Calculated properties

Calculations on MoSTe [R3m] (+1.2% biaxial strain in the (0001) plane) with vdW-DF-cx yield a cell volume per atom of 21.5 Å³ per atom.